Computed values

Task: estimate the DFT-r2SCAN result for Ba₄CrCuF₁₂ (No. 12) (remark: doubtful: the cell and its end members may not have kept one structure).
Answer: energy of mixing from Ba2CuF6 and Ba2CrF6 in the Cmce structure -60.38 meV/atom